First-principles data

Task: estimate the r2SCAN + transition-state theory with a kT/h prefactor result for an O₂Si≡Si• centre near the SiO2/Si(110) interface (1.4 Å into the amorphous SiO2 from interface 1, total charge 0, reaction: Si• + NH3 → Si-NH2 + H) (remark: one path at one site in one model; the bonds that change differ from those named; the released atom ends up bonded, not free; only one step of a longer route, starting from an intermediate; not checked against measurements).
Answer: log10 of the ZPE-corrected reverse rate constant in s⁻¹ at 125 °C 6.5 and log10 of the ZPE-corrected reverse rate constant in s⁻¹ at 400 °C 9.3

Task: estimate the LC-ωPBE-D3(BJ)/SMD//B3LYP-D4 result for the cleavage of the Mo–O bond by H2O2 (O–O bond retained) in water for the MoO2(OH)-OMoO2OH cluster model of MoO3 (3 additional explicit water molecules, 1 M etchant, pathway in which the metal first binds the incoming group) (remark: this method missed its lab check; includes the metal's uptake of water; the metal may hold too few waters; forms with a further bridge, which can be much lower, were left out).
Answer: third-intermediate free energy relative to infinitely separated reactants (non-water ligand added to the metal, bond still intact, T = 25 °C) 4.1 kJ mol⁻¹, ΔG(TS4) vs. separated reactants (Mo–O cleavage, 25 °C) 37.1 kJ mol⁻¹ and Gibbs free energy change from the separated reactants to the product complex at 25 °C 7.9 kJ mol⁻¹

Q: What does rev-vdW-DF2 give for interstitial O in the subsurface region of the Mo/Si-terminated tetragonal MoSi2(110) surface (O adlayer at 9.3 at./nm² (5 at./cell), most weakly held atom buried at its energetically preferred site 2.15–4.3 Å down, rest of the layer still on the surface) (remark: this method missed its lab check on pure metals)?
A: The energy relative to the adsorbed state O* is 3.09 eV.

Task: estimate the HSE06 on r2SCAN geometries result for an H atom (neighbours Zn at 1.54 Å (which has 3 O); nearest O at 2.44 and 2.61 Å) at an O vacancy with one H 2.5 Å away (charge -1; as H on metal; the missing O was bonded to 2 In and 2 Zn; the metals nearest to the vacant site are In at 1.7 Å, Zn at 1.8 Å, In at 2.1 Å, Zn at 2.3 Å and Ga at 3.4 Å) in amorphous InGaZnO4 of low density (5.24 g/cm³) (remark: such values missed their lab check, which had only other elements; a learned potential made the glass; it may ionize in a larger cell; metals trap two of the electrons, and in HSE06 such forms are almost never as stable as charge +1).
Answer: ²H quadrupole coupling constant C_Q 0.073 MHz and quadrupole asymmetry parameter η 0.04

Task: estimate the RPBE//rev-vdW-DF2 result for the reaction Co(CO)3(NO)* → Co(CO)3* + NO* on the Co/Si termination of CoSi(100) precovered by I at 4.3 per nm² (cell cross-section 1.17 nm^2) (remark: the surface itself rearranges; an adsorbed state may be short-lived; the reactant is unbound in this method, so this means little; the top lies below the separated reactants or products).
Answer: activation barrier relative to the adsorbed reactant -0.04 eV

Task: estimate the rev-vdW-DF2 result for the band of the Ru-C stretch of C bonded to O and Ru (2 modes per cell) at the reacting site after the step W(CO)5* → W(CO)4* + CO* (earlier: W(CO)6 dissociates at its bond to CO) on clean (0001) surface of ruthenium (supercell cross-section 1.0 nm²) (remark: such values missed their lab check in r2SCAN+rVV10; the product may have lower forms).
Answer: intensity-weighted ⟨ν̃_harm⟩ 467 cm-1

Q: What does HSE06 ΔSCF give for a Ga atom (bonded to 1 O at 1.89 Å, 1 Cl at 2.26 Å and 2 As at 2.45 to 2.53 Å; bonded to the added Cl; 0.6 Å into the In0.5Ga0.5As from the interface) at a Ga dangling bond (backed by two As and one O) with added Cl (charge 0; 0.1 Å into the In0.5Ga0.5As from the interface) in a stack of Al2O3 on the cation-terminated (001) face of In0.5Ga0.5As (remark: atoms' shifts narrowly missed their lab check; one small model of the interface; the alloy is an ordered stand-in)?
A: The XPS binding-energy shift of Ga 2p from the same atom's defect-free value is 0.55 eV.

Q: What does HSE06 on r2SCAN geometries give for an O atom (bonded to 4 Zn at 1.92 to 2.32 Å) in amorphous In-Ga-Zn-O (In:Ga:Zn = 1:3:6) (pristine structure from quench run 8) (remark: such values missed their lab check; a learned potential made the glass)?
A: The NQCC C_Q for ¹⁷O is 2.44 MHz.

Q: What does r2SCAN molecular dynamics give for the recoil ejection of SiO from the surface of Si0.5Ge0.5(100)-(2×1), with one H on each dimer atom, then modified (added O: 13.1 per nm²) (kick along the outward normal to the group SiO as a whole with ligands that it shared with its neighbours, which has 3 Si-O and 1 O-Si bonds to the surface and whose Si lies 4.83 Å below the highest atom, 1.22 nm² cell at 0 K, one trajectory after a recoil of 22.4 eV)?
A: The net rise of the SiO over the first 224.56 fs is 6.51 Å.

Task: estimate the RPBE//rev-vdW-DF2 result for the dissociation of adsorbed CH3OH into adsorbed CH2OH and H on O-precovered Rh(111) (11.9 O atoms per nm²) (cell cross-section 1.01 nm^2) (remark: the layer rearranges into a higher form than its reference, and a lower one may exist; the barrier may be too high, as the path starts above the reactants' lowest state).
Answer: reverse activation barrier from the separately adsorbed products 0.28 eV

Task: estimate the LAK ΔSCF on r2SCAN geometries result for a Ga atom (neighbours O at 1.88, 1.88, 1.89 and 1.90 Å; nearest metal Ga at 2.97 Å; 3.92 Å from the defect) at an O vacancy (charge +2; the missing O was bonded to 3 Ga; nearest metals Ga at 1.9 Å, Ga at 1.9 Å, Ga at 2.0 Å, Ga at 3.5 Å and Ga at 3.6 Å) in amorphous In-Ga oxide (In:Ga = 1:5) (remark: not checked against measurements; a learned potential made the glass; without the cell's charged background, about 0.2 eV higher per unit of positive charge).
Answer: Ga 2p chemical shift in binding energy, referenced to the average of all Ga sites in the defect-free film 0.63 eV

Task: estimate the r2SCAN+rVV10//rev-vdW-DF2 result for the reaction Ir(chd)* + O* → Ir* + cyclo[CH(O)CHCH2CH2CHCH]* on Ir(100) (chd: 1,3-cyclohexadiene) (remark: this method puts whole depositions too far uphill).
Answer: ΔE of reaction with adsorbates at infinite separation 0.28 eV

Q: What does r2SCAN+rVV10 give for the etch step SF6(g) → F (on 2 Au) + SF5 (on 2 Au), where the SF5 is held only through its F, with no bond from its S to the surface (SF6 breaking its S-F bond) on bare Au(111) (1.16 nm² cell) (remark: the saddle covers only a later part of the step; the saddle may be that of another motion)?
A: The atomic charge of the reacting S atom at the transition state from Bader analysis is 2.60 e and the atomic charge of the reacting F atom at the transition state from Bader analysis is -0.65 e.

Task: estimate the RPBE result for a cluster of 6 Re atoms on bare CoSi2(111) ending in Si-Co-Si (no reaction with the surface) (remark: the same calculation in r2SCAN+rVV10 missed its lab check; a much lower form counts as reacted only by a slightly stretched bond; rests on an intact structure that is metastable against reacting with the surface; the flat form isn't level).
Answer: energy of the non-flat (heaped or upright) geometry referenced to the flat-lying geometry 0.41 eV

Q: What does r2SCAN on HSE06 geometries give for Rh on the Al site (Rh_{Al}) in corundum (aluminum oxide) (charge -1, spin 1/2, about C1 symmetry, nucleus: O with 3 Al at 1.77 to 1.89 Å and 1 Rh at 2.16 Å, 2.16 Å from the atom with the most spin) (remark: in a test radical the isotropic part was over 25% off the all-electron value)?
A: The isotropic part of the ¹⁷O hyperfine tensor is -81.2 MHz and the ¹⁷O anisotropic HFCC A_aniso (A∥ = A_iso + 2A_aniso) is -14.7 MHz.

Task: estimate the transition-state theory on RPBE//r2SCAN+rVV10 result for the etch step (*Ge)(*GeH)2Ge(CH3) + HCl(g) → (*Ge)(*GeH)GeCl(CH3) + *GeH2 (HCl breaking the Ge-Ge chain bond) on H-terminated Ge(110) (one H per surface Ge atom) (supercell cross-section 1.36 nm²) (remark: r2SCAN+rVV10 missed its lab check on barriers; a lower path may exist).
Answer: decadic logarithm of the barrier-crossing frequency per vacant site in s⁻¹ from the gas at 1 Torr and 25 °C -30.6, decadic logarithm of the barrier-crossing frequency per vacant site in s⁻¹ from the gas at 1 Torr and 250 °C -15.9 and decadic logarithm of the barrier-crossing frequency per vacant site in s⁻¹ from the gas at 1 Torr and 600 °C -8.0

Q: What does HSE06 on r2SCAN geometries give for an O atom (bonded to 2 Ga and 1 Zn; 3.53 Å from the defect) at an O vacancy (charge +2; the missing O was bonded to 3 In and 1 Zn; nearest metals In at 2.2 Å, In at 2.4 Å, In at 2.4 Å, Zn at 2.9 Å and Ga at 3.5 Å) in amorphous In-Ga-Zn-O (In:Ga:Zn = 2:1:1) (remark: such values missed their lab check; a learned potential made the glass; includes a lasting rearrangement of the glass)?
A: The NQCC C_Q for ¹⁷O is -5.23 MHz.

Q: What does ωB97M-V/SMD//B3LYP-D4 give for the aqueous reaction SiF3(AsH2) + H2O → SiF3(OH) + AsH3 (undissociated molecules at 1 mol/L in pure water, no explicit solvent) (remark: checked against only a few measurements)?
A: The reaction Gibbs energy Δ_rG at 25 °C is -80.6 kJ mol⁻¹ and the change in electronic energy on reaction is -65.0 kJ mol⁻¹.

Task: estimate the r2SCAN + harmonic transition-state theory result for B diffusing interstitially in zirconium [P63/mmc] (slowest axis ∥ [001]) (remark: this method missed its lab check on diffusivities).
Answer: log₁₀ D (D in m²/s) at 100 °C -28.0, log₁₀ D (D in m²/s) at 400 °C -18.1, log₁₀ D (D in m²/s) at 800 °C -13.5, Arrhenius activation energy E_a of diffusion at 400 °C 1.64 eV and common logarithm of the diffusion frequency factor D₀ in m²/s at 400 °C -5.8

Task: estimate the LC-ωPBE + transition-state theory with a kT/h prefactor result for a Ga dangling bond with two As and one O back-bond near the Al2O3/Ga-terminated GaAs(001) interface (0.8 Å into the GaAs from interface 1, the upper cation-terminated (001) face of GaAs against Al2O3, total charge 0, reaction: among the atoms of Ga• + HF, a step that breaks As-Ga, Al-O and F-H and forms Al-F) (remark: one path at one site in one model; a more direct path may be much lower; an end point may not be fully relaxed; not checked against measurements).
Answer: log10 of the ZPE-corrected reverse rate constant in s⁻¹ at 125 °C -2.7 and log10 of the ZPE-corrected reverse rate constant in s⁻¹ at 400 °C 3.9

Q: What does r²SCAN give for the Sc–Si complex (Sc_{Hf}–Si_{Hf}) in hafnia [Pca21] (defect charge -1, C1 point symmetry) (remark: the structure may be metastable in r2SCAN)?
A: The interatomic distance d_Si–O from the defect Si, averaged over 3 adjacent O atoms is 1.683 Å and the net spin magnetic moment is 0 μB.

Q: What does CCSD(T)//ωB97X-D3(BJ) give for the gas-phase dissociative electron attachment e⁻ + Sc(iPr)Cl2 → Sc(iPr)Cl + Cl⁻ (remark: not checked against measurements)?
A: The 0 K thermochemical limit for the reaction is 1.91 eV.

Q: What does ωB97M-V//r2SCAN+rVV10 give for the reaction O-Mo(NtBu)2(NMe2)* + H2O → O-Mo(NtBu)(NHtBu)(NMe2)(OH)* (addition across a double bond; following O-H* + Mo(NtBu)2(NMe2)2 → O-Mo(NtBu)2(NMe2)* + HNMe2; the grafted Mo is bonded to one O of the surface) on hydroxylated α-cristobalite SiO2(101) with 4.9 single silanols per nm² (periodic surface cell, 1.63 nm²) (remark: not checked against measurements)?
A: The E_a from the adsorbed state is 0.67 eV, the TS energy vs. separated reactants is 0.01 eV and the barrier for the reverse reaction is 0.48 eV.

Q: What does r²SCAN give for an isolated Ir atom dissolved in a-SiOC (9% C, no H) (defect charge +3, energetically preferred site of each cell, arithmetic mean over cells) (remark: this method missed its lab check; the glass is a bond-switching model)?
A: The first-neighbour distance of the Ir atom is 1.82 Å.